r2SCAN gives NiGaO₃ [No. 2] (remark: the magnetic order is undecided) a magnetic moment per atom of 0.00 μB per atom.